Simulation summary

compound  functional  remark  segregation energy from its most stable site in bulk Rh (negative if bound) [eV]
Ta GB diffusion in fcc Rh (along the Σ7 (321)[-111] symmetric tilt GB)  RPBE  the same calculation in r2SCAN missed its lab check  -0.05